{"formula": "SnTeS4", "sg": "#12", "xc": "r2SCAN+rVV10", "effective hole mass for density of states calculations [m0]": 1.2, "NV (300 K) [cm^-3]": 3.3e+19, "energy separation ΔE to the next valence band [eV]": 0.91}
{"formula": "RbSbH2Cl8", "sg": "#2", "xc": "r2SCAN+rVV10", "effective hole mass for density of states calculations [m0]": 4.4, "NV (300 K) [cm^-3]": 2.3e+20, "energy separation ΔE to the next valence band [eV]": 0.18}
{"formula": "TlN2F", "sg": "Cm", "xc": "r2SCAN+rVV10", "effective hole mass for density of states calculations [m0]": 6.1, "NV (300 K) [cm^-3]": 3.8e+20, "energy separation ΔE to the next valence band [eV]": 2.26}
{"formula": "MgHBr", "sg": "#61", "xc": "r2SCAN+rVV10", "effective hole mass for density of states calculations [m0]": 5.1, "NV (300 K) [cm^-3]": 2.9e+20, "energy separation ΔE to the next valence band [eV]": 0.00}